Simulation summary

Y2TiAlN (P4/mmm) | r²SCAN | interband ε2 at 0.5 eV 25 | interband ε2 at 0.75 eV 18 | interband ε2 at 1 eV 17 | interband ε2 at 1.25 eV 17 | interband ε2 at 1.5 eV 20 | interband ε2 at 2 eV 19
Ba2IrN (I-42d) | r2SCAN+rVV10 | interband ε2 at 3 eV 4.9 | interband ε2 at 5 eV 3.4
BaAgAuSn2 (I-4m2) | r²SCAN | interband ε2 at 0.5 eV 28 | interband ε2 at 0.75 eV 16 | interband ε2 at 1 eV 12 | interband ε2 at 1.25 eV 9.3 | interband ε2 at 1.5 eV 10 | interband ε2 at 2 eV 14
Ga3La2Ge (P-6m2, No. 187) | r²SCAN | interband ε2 at 3 eV 14 | interband ε2 at 5 eV 8.8
Ca2GaSnN (P21/m) | r²SCAN | interband ε2 at 0.5 eV 0.02 | interband ε2 at 0.75 eV 0.07 | interband ε2 at 1 eV 0.22 | interband ε2 at 1.25 eV 7.7 | interband ε2 at 1.5 eV 16 | interband ε2 at 2 eV 9.8
ZrTa3Nb4 (P4/mmm) | r²SCAN | interband ε2 at 0.5 eV 61 | interband ε2 at 0.75 eV 20 | interband ε2 at 1 eV 17 | interband ε2 at 1.25 eV 15 | interband ε2 at 1.5 eV 12 | interband ε2 at 2 eV 9.3
ordered Mg0.2Zn0.8Cu (P4/mmm, No. 123) | r²SCAN | interband ε2 at 3 eV 11 | interband ε2 at 5 eV 4.4
Bi5YLa4 (I4/m, No. 87) | r2SCAN+rVV10 | interband ε2 at 0.5 eV 2.5 | interband ε2 at 0.75 eV 11 | interband ε2 at 1 eV 12 | interband ε2 at 1.25 eV 14 | interband ε2 at 1.5 eV 12 | interband ε2 at 2 eV 11
Bi2PdMg2 (Ibam, No. 72) | r²SCAN | interband ε2 at 3 eV 16 | interband ε2 at 5 eV 7.1
Ga7Al3 (C2/m) | r²SCAN | interband ε2 at 3 eV 4.2 | interband ε2 at 5 eV 0.78
AgSb (C2/m, No. 12) | r²SCAN | interband ε2 at 3 eV 16 | interband ε2 at 5 eV 6.5
BiBa2As (Cmcm, No. 63) | r2SCAN+rVV10 | interband ε2 at 3 eV 13 | interband ε2 at 5 eV 6.4